Computed values

Formula, Case, Functional, Remark, "O 1s core-level binding energy (CLBE, from the surface's pre-adsorption vacuum level, aligned to one measured peak) [eV]", O 1s BE shift from the substrate signal [eV]
"dried amorphous SiO2, with strained, exposed Si and 1.4 free OH per nm²", "surface O atom (bonded to H and Si, and to Zr of the adsorbate; 0.3 Å below the adsorbate-free surface's top heavy atom) beside intact adsorbed ZrCl4, coverage 0.69 per nm²", HSE06 ΔSCF on r²SCAN+rVV10 geometries, "its lab check passed, but had no case like this; one small patch, and a learned potential made the glass; the surface is metastable, as it has a lower form; at best metastable, as a reacted form is lower", 539.48, 1.32